According to rev-vdW-DF2, atomic Sc adsorbed on Al/Sc-terminated Al3Sc(111) precovered with 10.3 N per nm² (cell cross-section 1.16 nm^2) (remark: the surface itself rearranges; may include a further rebuilding of the surface) has a net Bader charge on the adsorbate of 1.67 e, a work function change on adsorption of -1.30 eV and a highest harmonic wavenumber of the adsorbate of 387 cm-1.